r²SCAN+rVV10 predicts that a B atom (in BCl2; bonded to 2 Cl, and to N of the surface) of reacted BCl3 (split into BCl2 (on N and Si) and Cl (on Si)) on pristine β-Si₃N₄(0001) (surface coverage 0.67 nm⁻²) (remark: the surface is metastable, as it has a lower form; other products may be lower) has a B-Cl bond length (min) of 1.74 Å, a longest B–Cl bond length of 1.85 Å, an adsorbate–substrate bond distance d(B–N) of 1.39 Å and a height relative to the topmost heavy atom of the surface before adsorption of 1.0 Å.